formula & symmetry & functional & average volume per atom [Å3/atom] \\
\hline
Ti4CN3 & Pm-3m & GFN1-xTB (tight binding) & 9.4 \\
rhombohedral Sc5Al3N8 & R-3m & DFT-r2SCAN & 10.3 \\